DFT results

Cs2CeI6 in Fm-3m, (111) slab, 13.6 Å film by r²SCAN (remark: doubtful: it includes the strain energy of another functional's geometry) → surface energy 0.05 J m⁻²
NiCuTe in P4/nmm, (001) slab, 11.5 Å film by GGA-PBEsol → surface energy 0.55 J m⁻²
In5S7 in C2/m, (110) slab, 10.8 Å film by GGA-PBEsol → surface energy 0.45 J m⁻²
CaRhSb2 in P4/nmm, (100) surface, 8.6 Å film by PET-OMat-S (machine-learned potential) → surface energy 0.55 J m⁻²
Mg6AgAl in I4/mmm, (100) slab, 11.2 Å film by GGA-PBEsol → surface energy 0.82 J m⁻²
BaIn2Te4 in I422, (100) slab, 4.2 Å film by PET-MAD-S 1.6 (machine-learned potential) → surface energy 0.22 J m⁻²
Zr4N5 in I4/m, (100) slab, 3.6 Å film by HSE (remark: doubtful: it includes the strain energy of another functional's geometry) → surface energy 1.52 J m⁻²
SrCrMn2F8 in Cmmm, (010) slab, 11.1 Å film by HSE (remark: not the ground state) → surface energy 0.32 J m⁻²
Fe2Sb3 in R-3c, (10-11) slab, 10.4 Å film by PET-OMat-S (machine-learned potential) → surface energy 0.98 J m⁻²
Rh3Cu7 in C2/m, (110) slab, 10.5 Å film by BEEF-vdW (remark: doubtful: it includes the strain energy of another functional's geometry) → surface energy 1.71 J m⁻²
Ti2TaNi2Al5 in P4/mbm, (100) surface, 12.9 Å film by PET-OMat-S (machine-learned potential) → surface energy 1.58 J m⁻²
HfZrB4 in P6/mmm, (11-20) slab, 6.3 Å film by optB88-vdW (remark: doubtful: it includes the strain energy of another functional's geometry) → surface energy 3.68 J m⁻²